First-principles data

When O-doped BAs (F-43m, 3.12% of As sites substituted, 1.1×10²¹ cm⁻³) (neutral dopants in a periodic supercell, undoped r2SCAN lattice parameters, C2v site symmetry, without SOC) is calculated with r2SCAN (remark: not checked against measurements; another form is close in energy, and other methods may prefer it), the theoretical mean energy of the second-lowest majority-spin impurity band in the gap (above the valence band edge) is 0.74 eV, the theoretical bottom of the second-lowest majority-spin impurity band in the gap (above the valence band edge) is 0.56 eV, the theoretical top of the second-lowest majority-spin impurity band in the gap (above the valence band edge) is 0.94 eV, the filling of the second-lowest majority-spin impurity band in the gap is 0.0 %, the share on O of the second-lowest majority-spin impurity band in the gap is 4 % and the share on O's neighbors of the second-lowest majority-spin impurity band in the gap is 51 %.

When oxygen-doped 3C-SiC (F-43m) with [O_Si] = 7.6×10²⁰ cm⁻³ (1.56% of that sublattice) (neutral dopants in a periodic supercell, undoped r2SCAN lattice parameters, C2v site symmetry, without SOC) is calculated with TASK on r²SCAN geometries (remark: not checked against measurements), the theoretical mean energy of the second-lowest majority-spin impurity band in the gap (above the valence band edge) is 0.54 eV, the theoretical bottom of the second-lowest majority-spin impurity band in the gap (above the valence band edge) is 0.47 eV, the theoretical top of the second-lowest majority-spin impurity band in the gap (above the valence band edge) is 0.69 eV, the filling of the second-lowest majority-spin impurity band in the gap is 100 %, the share on O of the second-lowest majority-spin impurity band in the gap is 22 % and the share on O's neighbors of the second-lowest majority-spin impurity band in the gap is 43 %.